Computed values

r2SCAN run on Y5Au4In (space group P4/mmm) finished: Y 4d orbital occupancy per atom = 2.1, occupied Y 4d band centre relative to EF = -2.53 eV, Au 5d orbital occupancy per atom = 9.6, occupied Au 5d band centre relative to EF = -5.04 eV, In 5s orbital occupancy per atom = 1.2, occupied In 5s band centre relative to EF = -5.81 eV
r2SCAN run on Ca3CuGa3Sn2 (space group P-62m, No. 189) finished: Cu 3d orbital occupancy per atom = 9.7, occupied Cu 3d band centre relative to EF = -3.15 eV, Ga 4s orbital occupancy per atom = 1.3, occupied Ga 4s band centre relative to EF = -6.08 eV, Ga 4p orbital occupancy per atom = 2.5, occupied Ga 4p band centre relative to EF = -2.90 eV
r²SCAN+rVV10 run on K2CeYTe4 (space group P2/m, No. 10) finished: K 3p orbital occupancy per atom = 6.0, band center ε_3p − E_VBM of occupied K states = -14.31 eV, Ce 5d orbital occupancy per atom = 1.8, Ce 4f orbital occupancy per atom = 1.2, band center ε_4f − E_VBM of occupied Ce states = -0.13 eV, Y 4d orbital occupancy per atom = 1.8
r2SCAN run on Ti3Co2Pt (space group P4/mmm) finished: Ti 3d orbital occupancy per atom = 2.9, occupied Ti 3d band centre relative to EF = -2.35 eV, Co 3d orbital occupancy per atom = 7.7, occupied Co 3d band centre relative to EF = -2.70 eV, Pt 5d orbital occupancy per atom = 8.9, occupied Pt 5d band centre relative to EF = -4.55 eV
r2SCAN run on NaLi2AlF6 (space group R3, No. 146) finished: Al 3p orbital occupancy per atom = 0.5, band center ε_3p − E_VBM of occupied Al states = -2.67 eV, F 2p orbital occupancy per atom = 5.7, band center ε_2p − E_VBM of occupied F states = -1.33 eV
r²SCAN+rVV10 run on K4CuAuSb2 (space group C2/m, No. 12) finished: Sb 5s orbital occupancy per atom = 1.7, band center ε_5s − E_VBM of occupied Sb states = -8.49 eV, Sb 5p orbital occupancy per atom = 4.5, band center ε_5p − E_VBM of occupied Sb states = -1.34 eV
r2SCAN run on YRh3Ge2 (space group P6/mmm) finished: Ge 4p orbital occupancy per atom = 2.7, occupied Ge 4p band centre relative to EF = -4.21 eV
r2SCAN run on Ca2PdCu3P4 (space group P-4m2, No. 115) finished: Pd 4d orbital occupancy per atom = 9.3, occupied Pd 4d band centre relative to EF = -3.63 eV, Cu 3d orbital occupancy per atom = 9.7, occupied Cu 3d band centre relative to EF = -3.72 eV, P 3p orbital occupancy per atom = 4.1, occupied P 3p band centre relative to EF = -3.96 eV
r²SCAN+rVV10 run on C3H9HgI3S (space group P21/c) finished: Hg 5d orbital occupancy per atom = 10, band center ε_5d − E_VBM of occupied Hg states = -5.79 eV, C 2p orbital occupancy per atom = 3.3, H 1s orbital occupancy per atom = 0.6, band center ε_1s − E_VBM of occupied H states = -5.63 eV, S 3p orbital occupancy per atom = 3.6
r2SCAN run on Na2PbNpS4 (space group P2/m) finished: S 3p orbital occupancy per atom = 4.7, band center ε_3p − E_VBM of occupied S states = -2.29 eV
r2SCAN run on Ba3Pd4In7 (space group C2/m, No. 12) finished: Ba 5p orbital occupancy per atom = 5.9, occupied Ba 5p band centre relative to EF = -13.52 eV, Pd 4d orbital occupancy per atom = 9.4, occupied Pd 4d band centre relative to EF = -2.80 eV, In 5s orbital occupancy per atom = 1.3, occupied In 5s band centre relative to EF = -5.27 eV
r²SCAN+U run on KGdFeO3 (space group Cmcm) finished: Fe 3d orbital occupancy per atom = 6.2, band center ε_3d − E_VBM of occupied Fe states = -3.33 eV, O 2p orbital occupancy per atom = 5.0, band center ε_2p − E_VBM of occupied O states = -2.86 eV
r²SCAN+rVV10 run on Mg5Te4Se (space group P3m1, No. 156) finished: Te 5s orbital occupancy per atom = 1.9, band center ε_5s − E_VBM of occupied Te states = -10.06 eV, Te 5p orbital occupancy per atom = 5.4, band center ε_5p − E_VBM of occupied Te states = -1.56 eV, Se 4p orbital occupancy per atom = 5.4, band center ε_4p − E_VBM of occupied Se states = -2.14 eV
r²SCAN+rVV10 run on CaSn2S5 (space group Pmmn, No. 59) finished: Sn 5s orbital occupancy per atom = 1.2, band center ε_5s − E_VBM of occupied Sn states = -8.22 eV, Sn 5p orbital occupancy per atom = 2.0, S 3p orbital occupancy per atom = 4.8, band center ε_3p − E_VBM of occupied S states = -1.92 eV
r2SCAN run on Sc6Sb2As3Te (space group C2/m, No. 12) finished: As 4s orbital occupancy per atom = 1.6, occupied As 4s band centre relative to EF = -11.30 eV, As 4p orbital occupancy per atom = 4.1, occupied As 4p band centre relative to EF = -3.20 eV, Te 5s orbital occupancy per atom = 1.7, occupied Te 5s band centre relative to EF = -12.39 eV
r2SCAN run on LaMn6Al6 (space group Imm2) finished: Al 3p orbital occupancy per atom = 2.4, occupied Al 3p band centre relative to EF = -3.26 eV
r2SCAN run on LiAcNp2N4 (space group Cmcm, No. 63) finished: Np 5f orbital occupancy per atom = 3.8, occupied Np 5f band centre relative to EF = -1.19 eV, N 2p orbital occupancy per atom = 3.9, occupied N 2p band centre relative to EF = -3.01 eV
r2SCAN run on CePH (space group P63/mmc, No. 194) finished: Ce 5d orbital occupancy per atom = 2.4, Ce 4f orbital occupancy per atom = 1.0, band center ε_4f − E_VBM of occupied Ce states = -0.68 eV, P 3p orbital occupancy per atom = 3.5, band center ε_3p − E_VBM of occupied P states = -1.27 eV, H 1s orbital occupancy per atom = 1.0
r2SCAN run on CaLa5Zn6 (space group Cmmm, No. 65) finished: La 5d orbital occupancy per atom = 2.8, occupied La 5d band centre relative to EF = -1.59 eV, La 4f orbital occupancy per atom = 0.2, occupied La 4f band centre relative to EF = -0.92 eV, Zn 3d orbital occupancy per atom = 9.9, occupied Zn 3d band centre relative to EF = -7.20 eV
r2SCAN run on podlesnoite (BaCa2(CO3)2F2) finished: F 2p orbital occupancy per atom = 5.8, band center ε_2p − E_VBM of occupied F states = -2.70 eV
r²SCAN+U run on Ba2YCoO5 (space group P21/c) finished: O 2p orbital occupancy per atom = 5.2, band center ε_2p − E_VBM of occupied O states = -1.90 eV
r2SCAN run on ScPd8Te2 (space group Immm, No. 71) finished: Te 5p orbital occupancy per atom = 4.0, occupied Te 5p band centre relative to EF = -4.96 eV
r2SCAN run on Ta4NbSn (space group C2/m) finished: Ta 5d orbital occupancy per atom = 4.0, occupied Ta 5d band centre relative to EF = -2.17 eV, Nb 4d orbital occupancy per atom = 4.4, occupied Nb 4d band centre relative to EF = -2.03 eV, Sn 5s orbital occupancy per atom = 1.2, occupied Sn 5s band centre relative to EF = -8.72 eV
r2SCAN run on Tb3Ag3Ga8 (space group Immm, No. 71) finished: Tb 5d orbital occupancy per atom = 2.2, occupied Tb 5d band centre relative to EF = -2.83 eV, Ag 4d orbital occupancy per atom = 9.7, occupied Ag 4d band centre relative to EF = -5.62 eV, Ga 4s orbital occupancy per atom = 1.0, occupied Ga 4s band centre relative to EF = -7.28 eV